{"formula": "Ti2WCo3Al2Ge", "sg": "Pm", "xc": "GGA-PBEsol", "remark": "doubtful: the cell and its end members may not have kept one structure", "mixing enthalpy with respect to Amm2 Ti2WCo3Ge3 and Amm2 Ti2WCo3Al3 [meV/atom]": -10.85}